DFT results

## NiSrH6 in R-3m, (11-20) surface, t_film = 7.0 Å
r2SCAN meta-GGA results
surface energy σ: 0.68 J m⁻²

## ZnPd5 in P-62m, (10-10) surface, t_film = 12.3 Å
GGA-PBEsol results
density of states within about 0.2 eV of the Fermi energy: 1.608 states/eV per atom

## BaSeAsPO8 in Cm
GGA-PBEsol results
electron effective mass: 0.87 m_e

## Ni4Nb in Imma
HSE12 results
theoretical band gap E_g: 0.00 eV